At the rev-vdW-DF2 level, MoCl₄ adsorbed on Mo(321) with an Al precoverage of 5.4 nm⁻² (surface cell area 1.11 nm²) (remark: this method missed its lab check on clean surfaces; it may split as it lands; an adsorbed state may be short-lived) shows a ΔΔE_ads vs. clean surface (positive = weaker binding) of 1.34 eV.

At the r²SCAN+rVV10 level, the reaction Ge-Se + H2O → Ge-OH + H-Se of one molecule with one Ge-Se bond in non-crystalline GeSe₂ (at a single typical bond 2.39 Å long, where the attacked germanium has 4 Ge–Se bonds and the leaving selenium has 2 Se–Ge bonds 78° apart, ahead of the molecule's arrival) (remark: a learned potential made the glass) shows a Bader atomic charge Q of the attacked germanium centre of 0.98 e and a leaving Se Bader charge of -0.52 e.

At the ωB97M-V/C-PCM//B3LYP-D4 level, the aqueous cleavage of the Si-C bond of Si(OH)3-CH3 (a cluster model of a low-k organosilicate) by HF2⁻ (6 further explicit waters, etchant at 1 mol/L, associative path) (remark: this method missed its lab check) shows an activation free energy at 25 °C (largest rise from the reactants or any earlier minimum) of 153.2 kJ mol⁻¹ and a log10 of the Eyring rate constant per bond (s⁻¹) at 25 °C and 1 M etchant of -14.0.

According to r²SCAN + one-dimensional multiphonon theory with HSE06 coupling, the Ni_Ge defect in argutite (germanium(IV) oxide) (total spin moment of 0 μB in the 0 charge state and 1 μB in the -1 charge state) (remark: from an extrapolated curve; such values missed their lab check badly, and real capture can be far faster) has a direct multiphonon-emission cross section for conduction-band electron capture at 300 K, q = 0 of 1.5e-17 cm².

At the harmonic transition-state theory on RPBE//rev-vdW-DF2 level, the reaction HCOOH* → HCO* + OH* on Rh(111) precovered with 1.9 (MeCp) per nm² (surface cell area 1.57 nm²) shows a log10 k_b (s⁻¹ per site, unit coverages) at 300 °C of 8.7.

At the HSE06 level, the (Ti_Zr–V_O) defect complex in monoclinic zirconium(IV) oxide [P2₁/c, monoclinic] (charge -1, spin 1/2, on the O site with 3 Zr at a mean 2.09 Å, about C1 symmetry, nucleus: O with 3 Zr at 2.12 to 2.20 Å and 1 Ti at 2.40 Å, 2.4 Å from the atom with the most spin) shows a ¹⁷O principal hyperfine coupling constant (smallest in magnitude) of -5.23 MHz, a principal component of A(¹⁷O) with the second-largest magnitude of -6.28 MHz, a ¹⁷O A-tensor eigenvalue of largest magnitude of -7.67 MHz and a core contribution to the ¹⁷O Fermi contact term of 0.01 MHz.

At the HSE06 level, the (Se_As–V_As) defect complex in GaAs (gallium monoarsenide) (total spin moment of 0 μB in the +2 charge state and 1 μB in the +1 charge state) (remark: one charge is never the lowest (negative U); the pair isn't bound at some charges; the carrier changes its orbital on the way; one vibration describes it poorly; such barriers missed their lab check, and real ones can be far lower) shows a Marcus electron-capture barrier, q = +2 of 0.02 eV, a classical barrier for hole capture at charge state +1 (configuration-coordinate diagram) of 0.00 eV and a Marcus activation energy for hole capture by the defect in charge state +1 of 0.00 eV.

At the r²SCAN+rVV10 level, a near-interfacial In DB backed by one O and two As in the Al₂O₃/InAs(001) heterostructure (In-terminated substrate) (0.7 Å into the InAs from interface 2, the lower cation-terminated (001) face of InAs against Al2O3, total charge 0, reaction: In• + NH3 → In-NH2 + H) (remark: one path at one site in one model; the released atom ends up bonded, not free; a carrier stays in the bands, so the reacting atoms have another charge; not checked against measurements) shows a reaction energy of 1.16 eV.

At the ωB97M-V//ωB97X-D3(BJ) level, the gas-phase formation of SiHCl(CH₂CH₃)₂ and Zn(C₂H₅)Cl from SiHCl₂CH₂CH₃ and Zn(C₂H₅)₂ via ligand exchange shows an Eckart tunnelling correction κ for the highest-energy TS at 100 °C of 1, an Eckart tunnelling correction κ for the highest-energy TS at 200 °C of 1, an Eckart tunnelling correction κ for the highest-energy TS at 300 °C of 1 and an Eckart tunnelling correction κ for the highest-energy TS at 400 °C of 1.

According to B3LYP-D4/C-PCM with no outer waters, the neutral complex [Ta(C₅H₉NO₂)(OH)₅] in water (octahedral, singlet, ligand bound by 1 carboxyl O, protonated at amine N; ligand, in any protonation state: L-prolinate) has a harmonic wavenumber of the highest-frequency mode of 3834 cm⁻¹.

At the HISS level, a Si vacancy with added 3 H near the interface of pseudomorphic Si0.75Ge0.25 on Si(001) (3.4 Å into the Si from interface 1) (remark: one site in one model; the same calculation in HSE06 missed its lab check) shows a (0/-1) charge transition level above the VBM of Si₀.₇₅Ge₀.₂₅ of 0.96 eV.

According to r²SCAN on r²SCAN+rVV10 geometries, a free-standing (110)-cut membrane of rutile-structured GeO₂ (P42/mnm) comprising 6 cationic layers (2×1 cell, bare, 1 Si_Ge per 36 Å² cell, dopants in the second cation layer) (remark: the same calculation in r2SCAN+rVV10 missed its lab check) has an energy of segregation from the middle of the slab (negative if exothermic) of -0.057 eV per Si.

At the DD-PBE0 on r²SCAN geometries level, one extra Ni atom in amorphous SiC:H containing 42% H (q = +1, midgap Fermi level, mean over the most stable site in each supercell) (remark: not checked against measurements; the glass is a bond-switching model; the glass settled further in some cells) shows a solution energy relative to a free nickel atom of -1.36 eV.

According to rev-vdW-DF2//r²SCAN+rVV10, acetylacetone (enol) adsorbed on Si(111), with one F on each top Si atom (coverage 0.87 per nm², intact) (remark: not checked against measurements; an idealized termination) has an E_slab+ads − E_slab − E_ads,free of -0.29 eV.

At the RPBE level, Th diffusion along the coherent interface of Ir(111) with Ru(0001) (commensurate 1:1 supercell, rotated 0°, with Ru strained 0.5%/0.5%) (remark: the same calculation in r2SCAN missed its lab check; an idealized interface) shows an activation energy for diffusion along [-101] (including any defect formation energy) of 2.90 eV, an activation energy for diffusion along [1-21] (including any defect formation energy) of 2.90 eV, a change in diffusion activation energy from bulk to boundary (direction of lowest activation energy) of 0.04 eV and a difference between grain-boundary and bulk activation energies plus segregation energy (lowest-barrier direction) of 0.06 eV.

According to HSE06, one F atom replacing one O atom in amorphous In-Ga-Zn oxide (In:Ga:Zn atomic ratio 2:3:1) (O site originally coordinated by two Ga (1.88, 2.02 Å), one Zn (2.12 Å) and one In (2.22 Å)) (remark: a learned potential made the glass; not checked against measurements; one site in one model; includes a lasting rearrangement of the glass) has a Fermi level, counted upwards from the conduction band minimum, at which the ion takes two electrons and parts into a neutral O vacancy and a distant ion (charge +1) of 0.76 eV.

At the PBEsol on r²SCAN geometries level, interstitial Y in amorphous Ni₅₀Ta₅₀ (geometry-optimized from the largest cavities, site average) (remark: not checked against measurements; a learned potential made the glass) shows a solution energy with respect to elemental bulk Y of 1.55 eV.

At the PBEsol level, Ni3Al [Pm-3m] (L12 structure, in tension along [111], other stresses relaxed) shows a lateral strain in the [1-10] direction at 1% elongation of -0.2 %, a lateral strain in the [1-10] direction at 2.5% elongation of -0.5 %, a lateral strain in the [1-10] direction at 5% elongation of -0.9 %, a lateral strain in the [1-10] direction at 7.5% elongation of -1.2 % and a lateral strain in the [1-10] direction at 10% elongation of -1.6 %.

At the DD-PBE0 on HSE06 geometries level, the (S_C–Nᵢ) defect complex in 4H-carborundum (4H polytype, charge 0, spin 1/2, on the hexagonal site of C, about C1 symmetry, nucleus: N with 1 S at 1.59 Å and 2 Si at 1.71 to 1.73 Å, part of the defect, 3.07 Å from the atom with the most spin) (remark: this charge is never the stable one; the sign means little, as η is near 1) shows a ¹⁴N quadrupole coupling constant e²qQ/h of 3.34 MHz.

According to PBEsol ΔSCF on r²SCAN+rVV10 geometries, a C atom (bonded to O and 2 C; one of 2 alike) of intact adsorbed 2,2,6,6-tetramethyl-3,5-heptanedione (enol) on amorphous Al₂O₃ surface with OH at an areal density of 7.2 nm⁻² (0.45 nm⁻² coverage) (remark: its lab check passed, but had no case like this; one small patch, and a learned potential made the glass; the surface is metastable, as it has a lower form; less sure, as electrons probably drifted into a level that the hole pulls down) has a C 1s binding energy (referenced to the vacuum level of the adsorbate-free surface, calibrated to one measured line) of 292.54 eV.

According to HSE06, the (Ga_Mg–Li_Mg) defect complex in MgO (magnesium monoxide) (charge -1, spin 1/2, about C2v symmetry, nucleus: Mg with 6 O at 2.02 to 2.11 Å, 4.36 Å from the atom with the most spin, mean of 2 alike) (remark: this charge is never the stable one; the isotropic part lacks core polarization) has a ²⁵Mg Fermi contact term a_iso of -7.62 MHz and an anisotropic ²⁵Mg hyperfine coupling constant b (A∥ = a + 2b) of -0.34 MHz.

At the DD-PBE0 on HSE06 geometries level, Ca on Ga's site next to N on O's site in beta-Ga2O3 [C2/m] (charge +3, spin 1/2, on the O site with 3 Ga at a mean 1.91 Å and the Ga site with 6 O at a mean 2.00 Å, about C1 symmetry) shows a total calcium spin population of 0.00 electrons, a total gallium spin population of 0.03 electrons, a total nitrogen spin population of 0.65 electrons and a total oxygen spin population of 0.32 electrons.

At the rev-vdW-DF2 level, the band of the bend of OH bonded to Mo and Si (one mode per cell) at the reacting site before the step O-H* + O-MoOCl3* → (O)2MoOCl2* + HCl (earlier: MoOCl4 binds at O-H and loses Cl as HCl) on amorphous SiO2 with 4.1 OH per nm² (1.5 nm² cell) (remark: such values missed their lab check in r2SCAN+rVV10; one small patch, and a learned potential made the glass) shows a vibrational frequency in the harmonic approximation of 1206 cm⁻¹.

At the HSE06-D3(BJ) on r²SCAN+rVV10 geometries level, a bilayer of H-MoSTe (Te-Mo-S from the bottom) on MoSe2 midway between AbA BcB and AbA CaC stacking (sites lettered from the bottom, anions in capitals, strained to a common lattice) (remark: not checked against measurements) shows a ΔV (top vacuum − bottom vacuum) of -1497.6 mV.